Simulation summary

DFT-r2SCAN run on La₂Zr₂O₅Se₂ [I4/mmm], T = 600 K finished: phonon thermal conductivity = 3.5 W m⁻¹ K⁻¹, κ_lat without phonon-isotope scattering = 3.5 W m⁻¹ K⁻¹, phonon thermal conductivity κ_ph in grains of size 100 nm = 2.7 W m⁻¹ K⁻¹, phonon thermal diffusivity = 1.6 mm²/s, ρc_v = 2.10 MJ/(m³ K), specific-heat-weighted anharmonic phonon linewidth in percent of frequency = 5.1
DFT-r2SCAN run on EuH2 [Pnma] (remark: without LO-TO splitting) finished: top zone-centre optical mode = 1067 cm^-1